crystal & symmetry & functional & surface energy γ [J m⁻²] & WF [eV] \\
\hline
orthorhombic YTaN$_2$ & #62 & r²SCAN, for its lowest face & 1.69 & 3.58 \\